compound  space group  system  functional  result
In3AlP3As  P3m1, no. 156  biaxially strained by -0.75% in the (0001) plane  DD-r2SCANH  calculated E_g 1.51 eV
LuNi4Cu3O12  Im-3  -  r²SCAN  DOS near E_F (about ±0.4 eV) 0.435 states/eV per atom
Sc2NiVO6  R3  -  GGA-PBEsol  DOS near E_F (about ±0.2 eV) 0.419 states/eV per atom; spin polarization near the Fermi level -100 %; max. atomic spin moment m_s 1.289 Bohr magnetons
ScAgCuAl  F-43m, no. 216  -  HSE  V/N 16.5 Å³/atom